First-principles data

gaseous NBr3⁺, doublet, cation of: nitrogen tribromide
functional: ωB97X-D3(BJ)
N-Br distance (center to ligand): 1.803 Å
Br-N-Br angle: 120 degrees